Calculated properties

triclinic ordered Zn0.5Cd0.5SnP1.5As0.5 (P1), -1% (001) biaxial strain by r²SCAN => calculated energy gap 0.76 eV